| compound | symmetry | method | remark | result |
|---|---|---|---|---|
| La6Au2S | P21/c | r2SCAN | - | La 5d projected DOS at the Fermi level (states/eV per La atom) 1.02; La 4f projected DOS at the Fermi level (states/eV per La atom) 0.12; Au 5d projected DOS at the Fermi level (states/eV per Au atom) 0.064; S 3p projected DOS at the Fermi level (states/eV per S atom) 0.053 |
| Li₅NiMn₂O₈ | C2/m, No. 12 | r2SCAN+U | - | effective density of states for holes at T = 300 K 2.9e+19 per cm³; spacing between the uppermost valence band and the next one of like spin 0.03 eV; depth of the opposite-spin valence-band top below the VBM 0.15 eV |
| CrFe2 | I4/mmm | r2SCAN | - | density of electronic states at εF 0.77 per eV per atom |
| Ba₂Mg₃Zn₄ | Cmce, No. 64 | r2SCAN | - | mean Bader charge on barium atoms 1.05 e; mean Bader charge on magnesium atoms 1.08 e; mean Bader charge on zinc atoms -1.34 e |
| Sr₂Cu₂Sn₃ | Cmcm, No. 63 | r2SCAN | - | EFG tensor eigenvalue Vzz for Cu -1.59 ×10²¹ V/m²; (Vxx − Vyy)/Vzz at the Cu site 0.54; abs(CQ) for Cu 8.43 MHz; highest zero-field quadrupole resonance frequency of the Cu nuclei 4.42 MHz |
| FeRhPdPt | I-4m2 | r2SCAN | - | magnetization M 1.30 Bohr magnetons per atom |
| ScPtAl | Pnma, No. 62 | r2SCAN | - | density of electronic states at εF 0.44 per eV per atom |
| YAu₂Zn₆ | P4/mmm, No. 123 | r2SCAN | - | DOS at the Fermi level (SOC included) 0.36 per eV per atom |
| DyRuB₂ | Pnma, No. 62 | r2SCAN | - | elastic modulus c11 331 GPa; elastic modulus c12 88.6 GPa; elastic modulus c13 129 GPa; elastic modulus c22 384 GPa; elastic modulus c23 140 GPa; elastic modulus c33 335 GPa |
| SmPdGa | Pnma | r2SCAN | 4f levels left out | calculated band-gap energy 0.00 eV |
| Hg₃Tl₄O₂ | C2/m, No. 12 | r2SCAN+rVV10 | - | density of electronic states at εF 0.032 per eV per atom |
| Li₄Ti₃V₃Sb₂O₁₆ | P1, No. 1 | r2SCAN+U | - | shortest V–O distance 1.77 angstrom; shortest Ti–O distance 1.85 angstrom; shortest Li–O distance 1.92 angstrom; shortest Sb–O distance 2.03 angstrom |